{"formula": "alpha-AgSbS₂(312̄) surface", "sg": "C2/c, #15", "case": "top layer 3 S, then S, from the bulk band edges", "xc": "DFT (r2SCAN)", "E_vac − E_CBM [eV]": 4.01}
{"formula": "ZnTi(BO3)2", "sg": "P21/c", "case": "interstitial O, in the growth that favours it most", "xc": "r²SCAN with HSE06 band edges", "formation energy for E_F in the middle of the band gap [eV]": 3.44}
{"formula": "tetragonal SnO", "case": "F–Ga complex (F_O–Ga_Sn)", "xc": "hybrid DFT (HSE06)", "charge-state transition level (+2/0) referenced to the VBM [eV]": 0.21, "charge-state transition level (+2/0) under the CBM [eV]": 0.40}
{"formula": "K₃SmAs₂S₈(111̄) surface", "sg": "C2/c, #15", "case": "top layer K, then a half-occupied layer of K and 3 S, from the bulk band edges", "xc": "hybrid DFT (HSE06)", "remark": "4f levels left out", "E_vac − E_CBM [eV]": 2.12}